We ran r2SCAN on HSE06 geometries on the Mg_C-N_C associate in C (carbon) in Fd-3m, #227 (charge 0, spin 1/2, about Cs symmetry, nucleus: C with 4 C at 1.48 to 1.55 Å, 1.48 Å from the atom with the most spin) (remark: in a test radical the isotropic part was over 25% off the all-electron value) and found that its ¹³C isotropic hyperfine parameter a_iso is -15.8 MHz and its ¹³C anisotropic hyperfine parameter b (A∥ = a + 2b) is 1.67 MHz. When Cl on C's site next to vanadium (V, which isn't a vacancy) on Si's site in 4H-SiC in P63mc (4H polytype, charge +2, spin 1, on the quasi-cubic site of C and the quasi-cubic site of Si, about C3v symmetry, nucleus: C with 4 Si at 1.93 to 1.96 Å and 1 V at 2.41 Å, 2.41 Å from the atom with the most spin) is calculated with PBEsol on HSE06 geometries, the ¹³C isotropic hyperfine parameter a_iso is -3.79 MHz, the ¹³C anisotropic hyperfine parameter b (A∥ = a + 2b) is -0.11 MHz and the net unpaired spin inside the atomic Voronoi polyhedron is 0.027 electrons.